Computed values

PBEsol on HSE06 geometries run on α-Al2O3 (R-3c), N on O's site next to Zr on Al's site, charge +1, spin 1/2, about C1 symmetry finished: summed spin population Σρ(Al) = 0.01 electrons, summed spin population Σρ(N) = 0.73 electrons, summed spin population Σρ(O) = 0.25 electrons, summed spin population Σρ(Zr) = 0.02 electrons